Simulation summary

[WO2(C3H3O4)2(OH)]⁻ dissolved in water, octahedral, singlet, ligand bound by 3 carboxyl O, protonated at carboxyl O ×2; ligand, in any protonation state: malonate / ωB97M-V/SMD//B3LYP-D4 with 12 explicit outer waters / total outer-water charge (IAO): -0.17 e
[TiO(C3H4O3)(OH)2]2− in water, trigonal bipyramidal, singlet, ligand bound by 1 alcohol O and 1 carboxyl O; ligand, in any protonation state: L-lactate / ωB97M-V/SMD//B3LYP-D4 with 12 explicit outer waters / total outer-water charge (IAO): -0.60 e
[Au(SO4)2]3- in aqueous media, linear, singlet, ligand bound by 2 sulfuryl O; ligand, in any protonation state: sulfate / ωB97M-V/SMD//B3LYP-D4 with 12 explicit outer waters / total outer-water charge (IAO): -0.64 e
aqueous [Ce(C6H6O7)(H2O)6]⁺ ion, capped square antiprismatic, doublet, ligand bound by 1 alcohol OH and 2 carboxyl O, protonated at carboxyl O and coordinated alcohol O; ligand, in any protonation state: citrate / ωB97M-V/SMD//B3LYP-D4 with 12 explicit outer waters / total outer-water charge (IAO): 0.37 e